formula & symmetry & system & theory & remark & density of states within about 0.2 eV of the Fermi level [states/eV per atom] \\
\hline
ScIn$_{2}$P$_{2}$Sb & P-6m2, hexagonal & using the ScIn$_{2}$P$_{2}$As cell parameters & PBE+D3(BJ) & - & 0.478 \\
costibite CoSbS & Pmn21 & - & DFT-r2SCAN & - & 0.073 \\
Au$_{2}$CdGeO$_{4}$ & P-3m1, trigonal & - & DFT (LDA) & - & 0.558 \\
α-NaFeO2-type lithium nickelate & - & biaxial ε$_{∥}$ = -0.75%, (0001) plane & DFT-PBEsol & doubtful: the average over energy may be far from the value at the Fermi level itself, and can even change the other way & 0.607 \\